crystal & symmetry & system & method & remark & electron effective mass [m_0] \\
\hline
Ba2La2O5 & P21/c & +1.5% biaxial strain in the (001) plane, other dimensions held & r2SCAN & doubtful & 0.76 \\
ordered ZrSn$_{0.5}$Si$_{0.5}$O$_4$ & Imm2 & on the lattice of Ge2SnSiO8 & r2SCAN & - & 1.55 \\